Calculated properties

At the rev-vdW-DF2 level, marcasite-type RuSb2 ((001) biaxial strain, ε = +1%) shows an energy relative to the unstrained cell of 3.935 meV/atom and a mean in-plane stress, positive in tension of 2.773 GPa.

At the DFT-LDA level, PtS2 (space group P-3m1) ((0001) biaxial strain, ε = +2%) shows an energy relative to the unstrained cell of 10.08 meV/atom and a mean in-plane stress, positive in tension of 4.949 GPa.